First-principles data

compound & space group & system & theory & result \\
\hline
ordered Hf0.75Ti0.25N & Pmmm & substitutional W impurity at the Hf site (site 1 of 2), 1 of 12 replaced & PBEsol & density of states within about 0.4 eV of the Fermi level 0.339 states/eV per atom \\
K2RhF6 & P-3m1 & - & vdW-DF-C09 & density of states within about 0.4 eV of the Fermi level 0.577 states/eV per atom; spin polarisation near the Fermi level -53.71 %; largest spin moment on one atom 0.637 μB \\
Li3Sb & Pm-3m & neutral Li-on-Sb antisite, 32-atom cell & PBEsol & density of states within about 0.4 eV of the Fermi level 0.296 states/eV per atom \\
ordered TiGe0.5Si1.5 & C2 & substitutional As impurity at the Si site (next to 5 Si and 5 Ti), dopant: As, 16.7% & PBE & density of states within about 0.4 eV of the Fermi level 0.331 states/eV per atom \\